Computed values

Compound	Case	Theory	Remark	Formation energy at the energetically preferred site for net charge -1, taking only the hydride form for the -1 state [eV]
interstitial H in amorphous InGaZnO4 of low density (5.53 g/cm³)	168-atom sample no. 4, Fermi level at the conduction band minimum, against ½H2	DFT (r2SCAN)	a learned potential made the glass; not checked against measurements	0.57